{"compound": "a Si dangling bond (backed by three O) near the interface of SiO2 on Si0.5Ge0.5(001) strained to Si", "system": "3.6 Å into the amorphous SiO2 from interface 2, total charge 0, reaction: Si-H + H′2 → Si-H′ + HH′", "method": "hybrid DFT (HSE06)", "remark": "one path at one site in one model; an end point may not be fully relaxed; this method missed its lab check", "initial state (IS) energy with the noninteracting neutral passivated defect and H2 gas molecule as the reference [eV]": 0.37, "energy at the top of the reaction barrier, taking the isolated uncharged passivated site plus H2 in vacuum as zero [eV]": 2.71, "ΔE of the final state (reference: passivated site alone at q = 0 and free H2) [eV]": 0.11}
{"compound": "a Ge dangling bond (backed by three Ge) near the interface of GeO2 on Ge(001)", "system": "1.5 Å into the Ge from interface 2, total charge 0, reaction: Ge-H + H′2 → Ge-H′ + HH′", "method": "DFT (r2SCAN)", "remark": "one path at one site in one model; not checked against measurements", "initial state (IS) energy with the noninteracting neutral passivated defect and H2 gas molecule as the reference [eV]": 0.22, "energy at the top of the reaction barrier, taking the isolated uncharged passivated site plus H2 in vacuum as zero [eV]": 2.08, "ΔE of the final state (reference: passivated site alone at q = 0 and free H2) [eV]": 0.23}
{"compound": "Ga dangling bond back-bonded to three As atoms near the Al2O3/In0.5Ga0.5As(110) interface", "system": "1.2 Å into the In0.5Ga0.5As from interface 1, the upper (110) face of In0.5Ga0.5As against Al2O3, total charge 0, reaction: Ga-H + H′2 → Ga-H′ + HH′", "method": "hybrid DFT (HSE06)", "remark": "one path at one site in one model; not checked against measurements", "initial state (IS) energy with the noninteracting neutral passivated defect and H2 gas molecule as the reference [eV]": 0.63, "energy at the top of the reaction barrier, taking the isolated uncharged passivated site plus H2 in vacuum as zero [eV]": 1.33, "ΔE of the final state (reference: passivated site alone at q = 0 and free H2) [eV]": 0.15}
{"compound": "Si dangling bond back-bonded to three O atoms near the SiO2/Si(110) interface", "system": "4.3 Å into the amorphous SiO2 from interface 2, total charge 0, reaction: Si-H + H′2 → Si-H′ + HH′", "method": "r2SCAN+rVV10", "remark": "one path at one site in one model; the same calculation in HSE06 missed its lab check", "initial state (IS) energy with the noninteracting neutral passivated defect and H2 gas molecule as the reference [eV]": 0.10, "energy at the top of the reaction barrier, taking the isolated uncharged passivated site plus H2 in vacuum as zero [eV]": 2.51, "ΔE of the final state (reference: passivated site alone at q = 0 and free H2) [eV]": 0.02}